Computed values

Within MACE-MPA-0 (machine-learned potential), In4PSb3 (space group Amm2, #38) is found to have a ΔHf of -0.12 eV atom⁻¹.